crystal; symmetry; system; method; result
Ga2AlN3; I-4m2; -1.6% uniaxial strain along [110]; DFT-r2SCAN; "lowest optical phonon at the zone centre (negative if imaginary) 176.9 cm⁻¹; mean lattice thermal conductivity at 300 K 126.8 W/(m K); lattice thermal conductivity across the c axis at 300 K 145.9 W/(m K); mean lattice thermal conductivity at 300 K with a single isotope of each element 139.6 W/(m K)"
NbCu2; Immm; on the lattice of NbPd2; DFT-r2SCAN; lowest optical phonon at the zone centre (negative if imaginary) 113.3 cm⁻¹
Ti3Co2Cu; P4/mmm; -; EAM (force field); lowest optical phonon at the zone centre (negative if imaginary) 127.9 cm⁻¹
Lu3Se2SF3; R32; -; DFT-r2SCAN; "lowest optical phonon at the zone centre (negative if imaginary) 81.87 cm⁻¹; mean electronic relative permittivity 5.800; long-wavelength refractive index (mean over directions) 2.408; birefringence (extraordinary less ordinary index) 0.033"